First-principles data

r2SCAN predicts that Ir<sub>8</sub>PdPt (P4/m) has a density of states within about 0.2 eV of the Fermi energy of 1.056 states/eV per atom.